Calculated properties

SOGGA gives a (100) slab of SnLaMg [I4/mmm] (slab thickness = 4.5 Å) a DOS within ~0.2 eV of EF of 0.789 states/eV per atom.

GGA-PBEsol predicts that a (010) thin film of AuPdCa2 (roughly 9 angstroms thick, using the ordered phase's crystallographic axes, outermost gold atoms replaced by platinum) has a WF of 3.16 eV.